## H-covered Ge(110) surface, apart from the reacting sites, reaction F* + H* → HF(g) (recombinative desorption) at two bonded surface atoms (Ge-F and Ge-H), 1.36 nm² cell
HSE06-D3(BJ)//r2SCAN+rVV10 results
remark: r2SCAN+rVV10 missed its lab check on barriers
activation energy: 2.16 eV
reverse barrier height with respect to the products in their adsorbed state: 0.81 eV

## α-cristobalite SiO2(101) surface with 4.9 single silanol groups/nm², reaction O-H* + Si2Cl6 + NMe3 → O-Si(SiCl3)Cl2* + NMe3·HCl (first ligand exchange; SiCl3 = trichlorosilyl), 1.63 nm² cell
RPBE//r2SCAN+rVV10 results
remark: r2SCAN+rVV10 missed its lab check on barriers; a higher saddle may lie on the way; other bonds change too; the relay never takes the proton
barrier height above an intermediate: 1.63 eV
ΔE_TS (vs. separated reactants): 1.20 eV
back-reaction barrier from the surface-bound products: 1.81 eV
overall energy barrier including desorption (largest rise from any state to a subsequent one): 1.63 eV

## otherwise chlorine-terminated Si(001)-2×1 surface, reaction F* + H* → HF(g) (recombinative desorption) at the two atoms of one dimer (Si-F and Si-H), 2.36 nm² cell
r2SCAN+rVV10 results
remark: this method missed its lab check on barriers; the saddle may be that of another motion
activation energy: 2.85 eV
back-reaction barrier from the surface-bound products: 0.15 eV
overall energy barrier including desorption (largest rise from any state to a subsequent one): 3.24 eV

## clean (0001)-oriented β-Si3N4 surface, etch step *Si + *NH2 + HBr(g) → *Si-Br + NH3(g) (HBr turning NH2 into NH3; once the site has reacted with 2 HBr), 1.50 nm² cell
HSE06-D3(BJ)//r2SCAN+rVV10 results
remark: not checked against measurements; the surface is metastable, as it has a lower form
E_a (from the adsorbed state): 0.69 eV
ΔE_TS vs. isolated reactants: -0.26 eV
energy barrier for the back reaction from the adsorbed product complex: 2.10 eV